DFT results

Within r2SCAN+rVV10, C on As's site in Al2SbAs (P-4m2) (an ordered alloy) is found to have a carbon Bader net charge at a total defect charge of -1 of -2.91 e.